Calculated properties

We ran r2SCAN+rVV10 on AlHS [Pnnm, no. 58] and found that its crystallographic density D_x is 1.95 g/cm³, its E_hull (compound itself excluded from the hull) is 41 meV per atom and its E_coh per atom is 3.75 eV per atom.

We ran the RPA on the spins' coupling (on r2SCAN+U's orbitals) on PdCrSbO6 [P4_2nm, no. 102] (remark: too small to rank the orders) and found that its E_AFM − E_FM (RPA) is -3 meV per magnetic atom.

We ran r2SCAN+U on murdochite-type Ni6MnO8 [Fm-3m] and found that its incompressibility is 185 GPa.

We ran r2SCAN on Na2ZnGeO4 [Pc, no. 7] and found that its shear elastic modulus is 30 GPa and its Young's modulus of elasticity is 79 GPa.